thiourea (CH4N2S) phase VI (space group Pnma), at 6 GPa by rVV10 => volume 8.5 Å³ per atom
VRhCoIr (space group Pmmm) by MACE-MPA-0 (machine-learned potential) (remark: without LO-TO splitting) => highest zone-center phonon 224 cm⁻¹
Hf2NbMo3 (space group R-3m), biaxially strained by -2% in the (0001) plane by PBEsol+D3(BJ) => theoretical band gap 0.00 eV
Ru2Cu3PtAl6 (space group P4/mmm) by PET-OMat-S (machine-learned potential) => formation energy -0.54 eV per atom